1. ICl [P21/c]: HSE06+D3 computed E_gap 2.84 eV
2. Be2OsSi [F-43m]: a sum over the Fermi surface (r²SCAN on HSE06's structure, without spin-orbit coupling) resistivity times electron mean free path along the axis where the product is largest 8.0 10⁻¹⁶ Ω m², spin polarization of the current (negative for minority spin) 0.0 %
3. FTl [Pbcm]: a calculation of effective masses (r²SCAN on HSE06's structure, without spin-orbit coupling) average hole effective mass 3.19 m_e, conduction-band density of states effective mass 1.27 m_e, electron effective mass in the lightest direction 0.42 m_e, effective electron mass mn* in the direction of largest mass 0.58 m_e, CB to CB+1 separation ΔE at the CBM k-point 0.02 eV, hole density-of-states effective mass 6.78 m_e
4. Br3KSn [R3c]: r²SCAN+rVV10 wavenumber of the lowest optical phonon at the Γ point 36 cm-1, highest phonon frequency at Γ with the non-analytical term correction 176 cm-1, average frequency of the IR-active modes 61 cm-1
5. Br3Ca2I3Na2 [R3]: r²SCAN mass per unit volume 3.52 g cm⁻³, E_coh 3.29 eV per atom
6. Al7CoLi3Ni3 [R3m]: GGA-PBEsol ΔHf -0.48 eV per atom
7. Br6Cu2Zr [Cm]: r²SCAN+rVV10 with independent particles and HSE06's gap, at 589 nm double refraction at 589 nm (if that is longer than the direct-gap wavelength) 0.285, refractive index at 589 nm (for photon energies below the direct gap) 2.30
8. B2 LiMg [Pm-3m]: r²SCAN mean atomic volume 20.2 Å^3/atom